With r2SCAN, we obtain for Sn6FeSc2 in Cmmm, #65 a volume of 23 Å³/atom.

Calculations on SnIn7 in Fm-3m, #225 with r2SCAN yield an interband ε2 (3 eV) of 5.0 and an interband ε2 (5 eV) of 0.98.

Calculations on BiRh4La2Sb3 in P-4m2, #115 with r2SCAN yield a log moment slope with log volume of 2.46 and a hydrostatic bulk modulus of 117 GPa.

With r2SCAN, we obtain for InPt6Rh5 in Cmmm, #65 a magnetic moment of 0.5 μB/atom.

With r2SCAN, we obtain for Ag5Ca in P6/mmm, #191 a bulk modulus of 76 GPa.

With r2SCAN, we obtain for Ti4C2P in Cmcm, #63 an interband ε2 (0.5 eV) of 47, an interband ε2 (0.75 eV) of 48, an interband ε2 (1 eV) of 38, an interband ε2 (1.25 eV) of 26, an interband ε2 (1.5 eV) of 21 and an interband ε2 (2 eV) of 14.

With r2SCAN, we obtain for InCo2Y6 in Immm, #71 a magnetic moment of 0.0 μB/atom.

Calculations on Al2PdCa in Cmcm, #63 with r2SCAN yield an interband ε2 (3 eV) of 11 and an interband ε2 (5 eV) of 4.0.

With r2SCAN, we obtain for ScCuSrS3 in C2/m, #12 a mean Bader basin volume (Sr) of 17.7 Å³, a mean Bader basin volume (Cu) of 14.4 Å³, a mean Bader basin volume (Sc) of 10.2 Å³ and a mean Bader basin volume (S) of 26.7 Å³.

With r2SCAN+rVV10 shifted to the HSE06 gap, we obtain for TiBi2K3Te6 in C2/m, #12 a calculated onset above band gap of 0.06 eV, an onset of direct absorption at 10 per μm of 1.82 eV, a direct absorption at 589 nm of 2.9 per μm and an efficiency of an ideal solar cell 0.5 μm thick by direct absorption of 26.5 %.

Calculations on PtTl2K2O6 in C2/m, #12 with r2SCAN yield an electrons per atom (filled shells, K 3p) of 5.9, a band centre from the valence band top (filled shells, K 3p) of -12.92 eV, an electrons per atom (filled shells, Tl 6s) of 0.9, a band centre from the valence band top (filled shells, Tl 6s) of -5.23 eV, an electrons per atom (filled shells, Tl 6p) of 0.7 and a band centre from the valence band top (filled shells, Tl 6p) of -3.35 eV.

Calculations on Nb5Ge3 in I4/mcm, #140 with r2SCAN (remark: metallic, and in good metals electrons carry most of the heat) yield an electronic thermal conductivity by Wiedemann Franz at 300 K of 21 W/(m K), a bulk over shear modulus of 1.71, a longitudinal sound speed of 6.39 km/s, a transverse sound speed of 3.67 km/s, a mean sound speed of 4.07 km/s, a Debye temperature of 474 K and a minimum lattice thermal conductivity of 1.2 W/(m K).